Calculated properties

GaTaO4 (Pbcn), interstitial F by r²SCAN, against HSE06's band edges => depth of the donor charge transition level from the CBM 2.24 eV, acceptor charge transition level referenced to the VBM 2.39 eV, deepest defect energy level (above the VBM or below the CBM, whichever is closer) 2.24 eV
NiSi5P4 (I-4), hydrogen in an interstitial position by r²SCAN+rVV10, against HSE06's band edges => depth of the donor charge transition level from the CBM 0.14 eV, acceptor charge transition level referenced to the VBM 0.60 eV, deepest defect energy level (above the VBM or below the CBM, whichever is closer) 0.14 eV, formation energy of H_i⁺ at the VBM 0.96 eV